Calculated properties

YNi<sub>2</sub>Zn<sub>4</sub> (space group I4/mmm, No. 139) | PET-OMat-S (machine-learned potential) | atomic volume: 14.9 A^3/atom